Computed values

Au5Sc4Zr [Pmmm]; r2SCAN meta-GGA; average Bader volume of Sc 11.0 Å³; average Bader volume of Zr 15.2 Å³; average Bader volume of Au 27.1 Å³
CuGdIn [P-62m]; r2SCAN meta-GGA; average Bader volume of Gd 19.2 Å³; average Bader volume of Cu 20.1 Å³; average Bader volume of In 24.6 Å³